Simulation summary

We ran PET-OMat-S (machine-learned potential) on the (110) surface of Heusler Co2MnGa in Fm-3m (8.1 Å film) and found that its surface energy is 2.15 J m⁻².

We ran Stillinger-Weber (force field) on a (010)-oriented surface of Zn₂SSe in No. 26 (13.7 Å film) and found that its surface energy is 0.86 J m⁻².

When a (100)-oriented surface of In₅P₄As in No. 119 (4.2 Å film) is calculated with r2SCAN (remark: doubtful: it includes the strain energy of another functional's geometry), the surface energy is 0.55 J m⁻².

When a (112̄0)-oriented surface of GaAlN₂ in No. 156 (6.3 Å film) is calculated with PBE, the surface energy is 1.88 J m⁻².

When a (112̄0)-oriented surface of wurtzite cadmium(II) sulfide (8.3 Å film) is calculated with LDA (remark: doubtful: it includes the strain energy of another functional's geometry), the surface energy is 0.48 J m⁻².

We ran LDA on the (11-20) surface of Al3PAsSb in P3m1 (4.1 Å film) (remark: doubtful: it includes the strain energy of another functional's geometry) and found that its surface energy is 0.67 J m⁻².

When the (10-10) surface of w-BN in P63mc (11.1 Å film) is calculated with PBE+D2 (remark: doubtful: it includes the strain energy of another functional's geometry), the surface energy is 2.59 J m⁻².

When the (001) surface of CaBi2 in Cmcm (6.8 Å film) is calculated with MACE-MPA-0 (machine-learned potential), the surface energy is 0.50 J m⁻².

We ran LDA (VWN) on a (111)-oriented surface of face-centered cubic palladium (13.4 Å film) (remark: doubtful: it includes the strain energy of another functional's geometry) and found that its surface energy is 1.96 J m⁻². Measurements on Pd (fcc, Fm-3m) find a mean surface energy of 2.1 J/m².

When a (112̄0)-oriented surface of TaNbN₂ in No. 187 (8.8 Å film) is calculated with r2SCAN (remark: doubtful: it includes the strain energy of another functional's geometry), the surface energy is 3.34 J m⁻².

We ran MACE-MPA-0+D3(BJ) (machine-learned potential) on a (010)-oriented surface of wolframite-type indium tantalate (17.4 Å film) and found that its surface energy is 1.08 J m⁻².

When a (0001)-oriented surface of 4H-elemental silver in No. 194 (7.0 Å film) is calculated with LDA (remark: doubtful: it includes the strain energy of another functional's geometry), the surface energy is 1.20 J m⁻². As measured, Ag (Fm-3m) has a mean surface energy of 1.14 J/m² (crystal-vapor).

When a (112̄0)-oriented surface of CSi₃ in No. 160 (4.9 Å film) is calculated with Tersoff (force field), the surface energy is 1.11 J m⁻².

When a (010)-oriented surface of YScInN₃ in No. 44 (9.4 Å film) is calculated with r²SCAN+rVV10 (remark: doubtful: it includes the strain energy of another functional's geometry), the surface energy is 1.28 J m⁻².

When a (112̄0)-oriented surface of AgCu in No. 166 (8.3 Å film) is calculated with PBEsol, the surface energy is 1.31 J m⁻².

We ran r²SCAN+rVV10 on a (100)-oriented surface of Co₂NiSi₆ in No. 139 (3.8 Å film) (remark: doubtful: it includes the strain energy of another functional's geometry) and found that its surface energy is 1.94 J m⁻².

We ran PBEsol on a (0001)-oriented surface of omega-phase titanium (13.2 Å film) (remark: doubtful: it includes the strain energy of another functional's geometry) and found that its surface energy is 2.66 J m⁻². Experimentally, Ti (P63/mmc) has a mean surface energy of 1.7 J/m².

We ran r2SCAN on a (100)-oriented surface of Ga₂AlPAs₂ in No. 119 (7.9 Å film) (remark: doubtful: it includes the strain energy of another functional's geometry) and found that its surface energy is 0.81 J m⁻².

When a (100)-oriented surface of Li₂BaSi in No. 59 (7.0 Å film) is calculated with MACE-MPA-0 (machine-learned potential), the surface energy is 0.60 J m⁻².

When a (100)-oriented surface of monoclinic InGaO₃ in No. 12 (12.7 Å film) is calculated with PET-OMat-S (machine-learned potential), the surface energy is 0.39 J m⁻².

When a (110)-oriented surface of CrTiN₂ in No. 123 (4.2 Å film) is calculated with PBEsol, the surface energy is 1.35 J m⁻².

When a (101)-oriented surface of Ni₂B (dinickel boride) in No. 140 (8.1 Å film) is calculated with LDA (remark: doubtful: it includes the strain energy of another functional's geometry), the surface energy is 3.15 J m⁻².

When a (100)-oriented surface of AlNO₄ in No. 82 (9.2 Å film) is calculated with r²SCAN+rVV10 (remark: doubtful: it includes the strain energy of another functional's geometry), the surface energy is -0.38 J m⁻².

We ran PBE on the (100) surface of WVO4 in Cmmm (10.0 Å film) and found that its surface energy is 1.05 J m⁻².